Computed values

damiaoite (In₂Pt) was studied in RPA@r2SCAN, where its E_form equals -0.54 eV atom⁻¹.